1. amorphous SiO2 with a surface OH density of 4.1 nm⁻², band of the O-H stretch of hydrogen-bonded OH bonded to Si (the higher in wavenumber of 2 such; 2 modes per cell) at the reacting site after the step O-SiHCl2* + H2O → O-SiHCl(OH)* + HCl (earlier: SiHCl3 binds at O-H and loses Cl as HCl), 1.5 nm² cell: GGA-PBEsol (remark: one small patch, and a learned potential made the glass; the product may have lower forms) mean length of the stretching bonds 1.002 Å
2. (2×1)-reconstructed Si(100) surface with each dimer capped by one OH and one H and all OH on the same side of the row, band of the Si-O stretch of O bonded to Mo and Si (mixed with the Mo-O stretch of O bonded to Mo and Si; bend of OH bonded to Si; one mode per cell) at the reacting site after the step O-H* + MoO2Cl2 → O-MoO2Cl* + HCl, 1.2 nm² cell: GGA-PBEsol (remark: the product may have lower forms) mean length of the stretching bonds 1.692 Å